DFT results

Within LDA, a neutral V(Mg) center in MgLaZnIn₂ (I-4m2) (25-atom cell) is found to have a DOS within ~0.4 eV of E_F of 0.443 states/eV per atom.
Within r2SCAN+rVV10, Bi₃Se₄ (R-3m) is found to have a DOS within ~0.4 eV of E_F of 0.372 states/eV per atom.
Within r2SCAN+D3(BJ), K₂Mo₃As₃ (P-6m2) is found to have a DOS within ~0.4 eV of E_F of 0.492 states/eV per atom.
Within HSE12s, a Na(V) center in bcc vanadium metal (1 in 32) is found to have a DOS within ~0.4 eV of E_F of 1.199 states/eV per atom.
A neutral Ti(Ga) center (next to 1 Hf and 8 Ti) in HfTi₃Ga₂ (Pmc2₁) (24-atom cell) was studied in r2SCAN, where its DOS within ~0.4 eV of E_F equals 1.076 states/eV per atom.
A neutral V(Fe) center in Fe₄Pt₅ (I4/mmm) (27-atom cell) was studied in PBEsol, where its DOS within ~0.4 eV of E_F equals 0.933 states/eV per atom, its spin polarization near the Fermi level equals -37.94 %, its total magnetic moment per cell equals 36.52 μB and its maximum spin magnetic moment on a single atom equals 3.031 μB.
Within PBEsol, a Ge(B) center (site 3 of 5) in GaB₅P₆ (P1) (1 in 10) (remark: doubtful: it relaxed to a cell whose proportions differ from the given one's by over 8%) is found to have a DOS within ~0.4 eV of E_F of 0.129 states/eV per atom.
Nb₆Mo₅Al (C2/m) was studied in r2SCAN, where its DOS within ~0.4 eV of E_F equals 0.617 states/eV per atom.